Calculated properties

| compound | space group | system | method | mean density of states in a window of roughly ±0.4 eV centred on EF [states/eV per atom] | spin polarization near EF [%] | largest on-site spin moment [Bohr magnetons] |
|---|---|---|---|---|---|---|
| tetragonal GaMnGe | P4/nmm | Pb_Ga, sublattice concentration 1/8 | BEEF-vdW | 0.599 | 5.28 | 2.705 |